r2SCAN+D3(BJ) run on RuRhAlSi in F-43m, (1 1 0) facet, film thickness 8.3 Å finished: WF = 4.92 eV
r²SCAN run on Ca3InNSb2 in Immm, neutral indium vacancy defect, simulation box of 35 atoms finished: mean density of states in a window of roughly ±0.4 eV centred on EF = 0.500 states/eV per atom
r2SCAN+D4 run on Sr3Zn3Al in P-1, neutral Zn-on-Sr antisite (7-fold site), 28-atom cell, from the pure elements finished: energy of formation = 0.86 eV
r²SCAN run on D03 Ta3W in Fm-3m, (110) surface, 6.9 Å film finished: surface formation energy = 2.82 J m-2
PET-OMat-S (machine-learned potential) run on TiAl2 in I41/amd, Au substituting for Al (next to 8 Al and 4 Ti), 1 in 16 finished: substitution energy E_sub = -0.31 eV
N12 run on Hf3Zn3N in Fd-3m, sulfur replacing nitrogen, 1 of 4 replaced finished: mean density of states in a window of roughly ±0.4 eV centred on EF = 0.586 states/eV per atom
GGA-PBEsol run on hexagonal triuranium octoxide finished: lattice parameter a = 6.760 Å, c lattice constant = 4.125 Å
LDA run on HfGeO4 in P-421m, (100) surface, 6.9 Å film finished: valence band maximum below the vacuum level = 7.72 eV
r2SCAN+rVV10 run on SnSb2Te4 in R-3m, hafnium replacing antimony, 1 of 8 replaced finished: lattice parameter a = 4.346 Å, c lattice constant = 41.77 Å, average bond length at the dopant site (6 nearest neighbors) = 2.917 Å, relative change in mean atomic volume = -0.112 %
MS-PBEl run on MgIrZn2 in I4/mmm, (1 0 0) facet, film thickness 7.6 Å finished: WF = 4.07 eV
HSE run on NiAs-type AlP in P63/mmc, Ge substituting for P, 1 in 24 finished: mean density of states in a window of roughly ±0.4 eV centred on EF = 0.132 states/eV per atom
r2SCAN+D3(BJ)-ATM run on Sc3GaO in Cmcm, (110) surface, 9.5 Å film finished: WF = 3.10 eV
HSE03 run on CrTiHfN3 in P3m1, (11-20) surface, 6.1 Å film (remark: not the ground state) finished: calculated band-gap energy = 0.00 eV
MACE-MPA-0 (machine-learned potential) run on Cu2SnGeO6 in Pmm2 (remark: doubtful: it includes the strain energy of another functional's geometry) finished: enthalpy of mixing ΔH_mix from the Pmma end members CuGeO3 and CuSnO3 = 17.58 meV per atom
SevenNet-l3i5 (machine-learned potential) run on TaMn2Ge in P4/mmm, hafnium replacing tantalum, 1 of 8 replaced (remark: doubtful: it relaxed to a cell whose proportions differ from the given one's by over 8%) finished: substitution energy E_sub = -0.28 eV
GGA-PBEsol run on NbV4Mn5 in P4/mmm, (1 1 0) facet, film thickness 8.1 Å (remark: doubtful) finished: WF = 4.75 eV